Calculated properties

With HISS, we obtain for the (0001) Cu3Zr surface (P6_3/mmc, no. 194) (t_film = 4.2 Å) (remark: doubtful: it includes the strain energy of another functional's geometry) a surface energy of 1.70 J/m².
Calculations on the (100) surface of In4GaAs5 (I-4) (9.5 Å film) with hybrid DFT (HSE06) (remark: doubtful: it includes the strain energy of another functional's geometry) yield a surface energy of 0.82 J/m².
Calculations on the (100) CaGePdZn2 surface (Imm2, no. 44) (t_film = 4.1 Å) with DFT (PBEsol) yield a surface energy of 1.04 J/m².
Calculations on the (110) AgBi2F8 surface (C2/m, no. 12) (t_film = 3.5 Å) with DFT (r2SCAN) yield a surface energy of 0.28 J/m².
Calculations on the (110) Ag4CoSc5 surface (P4/mmm, no. 123) (t_film = 4.6 Å) with r²SCAN+rVV10 yield a surface energy of 1.44 J/m².
With DFT (PBEsol), we obtain for the (100) NNi2Ti6 surface (C2/m, no. 12) (t_film = 10.1 Å) a surface energy of 2.60 J/m².
With optB88-vdW, we obtain for the (100) Mo2NbW surface (Immm, no. 71) (t_film = 7.9 Å) (remark: doubtful: it includes the strain energy of another functional's geometry) a surface energy of 3.50 J/m².
With DFT (PBEsol), we obtain for the (100) Cd2InNaS4 surface (I-42m, no. 121) (t_film = 15.1 Å) a surface energy of 0.57 J/m².
With SevenNet-l3i5 (machine-learned potential), we obtain for the (110) GaIr2Ni5 surface (Fmmm, no. 69) (t_film = 6.3 Å) a surface energy of 2.10 J/m².
With DFT (PBEsol), we obtain for the (100) surface of NaBeP (P4/nmm) (13.1 Å film) a surface energy of 0.64 J/m².
With HSE12, we obtain for the (001) tetragonal yttrium niobate surface (I4_1/a, no. 88) (t_film = 8.2 Å) (remark: doubtful: it includes the strain energy of another functional's geometry) a surface energy of 0.88 J/m².
With DFT (PBEsol), we obtain for the (100) Pd3Pt surface (I4/mmm, no. 139) (t_film = 7.8 Å) a surface energy of 1.99 J/m².
Calculations on the (110) cobalt monoboride surface (I4_1/amd, no. 141) (t_film = 5.2 Å) with DFT (r2SCAN) yield a surface energy of 2.35 J/m².
Calculations on the (10-10) surface of Y2Pt4InGa (P-3m1) (3.8 Å film) with DFT (LDA) (remark: doubtful: it includes the strain energy of another functional's geometry) yield a surface energy of 2.00 J/m².
With DFT (r2SCAN), we obtain for the (010) Hf3N6Sc2Y surface (C2/m, no. 12) (t_film = 9.6 Å) a surface energy of 3.19 J/m².
With PET-MAD-S 1.6+D3(BJ) (machine-learned potential), we obtain for the (001) P3Ru surface (P-1, no. 2) (t_film = 18.1 Å) a surface energy of 2.04 J/m².
With r²SCAN+rVV10, we obtain for the (010) Al4GaP2Sb3 surface (Cm, no. 8) (t_film = 8.3 Å) (remark: doubtful: it includes the strain energy of another functional's geometry) a surface energy of 0.79 J/m².
With BLYP, we obtain for the (11-20) Ga4InPSb4 surface (R3m, no. 160) (t_film = 4.3 Å) (remark: doubtful: it includes the strain energy of another functional's geometry) a surface energy of 0.18 J/m².
Calculations on the (100) Au5Pd4 surface (I4/mmm, no. 139) (t_film = 8.5 Å) with MS0 (remark: doubtful: it includes the strain energy of another functional's geometry) yield a surface energy of 1.60 J/m².
With PET-OMat-S (machine-learned potential), we obtain for the (100) Al3MoTi2 surface (Cmmm, no. 65) (t_film = 4.1 Å) a surface energy of 1.50 J/m².
With DFT (PBEsol), we obtain for the (10-10) AgAl3Cu surface (P-3m1, no. 164) (t_film = 11.0 Å) a surface energy of 1.31 J/m².
With SOGGA, we obtain for the (10-11) Co6Ge6Li surface (P6/mmm, no. 191) (t_film = 11.2 Å) (remark: doubtful: it includes the strain energy of another functional's geometry) a surface energy of 2.00 J/m².
Calculations on the (10-10) CaCu2Si surface (P6_3/mmc, no. 194) (t_film = 3.5 Å) with hybrid DFT (HSE06) (remark: doubtful: it includes the strain energy of another functional's geometry) yield a surface energy of 1.28 J/m².
Calculations on the (11-20) AgCo2Ir surface (R-3m, no. 166) (t_film = 4.0 Å) with DFT (PBEsol) yield a surface energy of 2.27 J/m².
Calculations on the (11-20) N2SeTh2 surface (P-3m1, no. 164) (t_film = 6.0 Å) with mBEEF (remark: doubtful: it includes the strain energy of another functional's geometry) yield a surface energy of 1.06 J/m².
Calculations on the (100) surface of MnAu6Ag2 (C2/m) (8.6 Å film) with r²SCAN+rVV10 (remark: doubtful: it includes the strain energy of another functional's geometry) yield a surface energy of 1.41 J/m².
With HISS, we obtain for the (110) surface of LaZn4 (Cmcm) (15.9 Å film) (remark: doubtful: it includes the strain energy of another functional's geometry) a surface energy of 1.05 J/m².
Calculations on the (101) surface of Hf4AlP (P4/mcc) (6.1 Å film) with hybrid DFT (HSE06) (remark: doubtful: it includes the strain energy of another functional's geometry) yield a surface energy of 2.07 J/m².
With hybrid DFT (HSE06), we obtain for the (10-11) Mo3N2 surface (R-3c, no. 167) (t_film = 4.2 Å) (remark: doubtful: it includes the strain energy of another functional's geometry) a surface energy of 2.09 J/m².
Calculations on the (110) AgC2Na surface (P4/mmm, no. 123) (t_film = 10.5 Å) with hybrid DFT (HSE06) yield a surface energy of 0.15 J/m².
With BEEF-vdW, we obtain for the (100) HfIr2Sc surface (I4/mmm, no. 139) (t_film = 8.8 Å) (remark: doubtful: it includes the strain energy of another functional's geometry) a surface energy of 1.81 J/m².
With BEEF-vdW, we obtain for the (101) surface of Nb2Pd (I4/mcm) (7.9 Å film) (remark: doubtful: it includes the strain energy of another functional's geometry) a surface energy of 2.05 J/m².